| crystal | symmetry | functional | remark | formation enthalpy [eV/atom] |
|---|---|---|---|---|
| Cs₂ThPbS₄ | P2/m, monoclinic | DFT-r2SCAN | - | -1.66 |
| Pb2CuAuO4 | P4/mmm | LAK | doubtful: it includes the strain energy of another functional's geometry | -0.90 |